compound; space group; method; V/N [Å^3/atom]
TlRuTeO6; P-31c, trigonal; r²SCAN; 16.1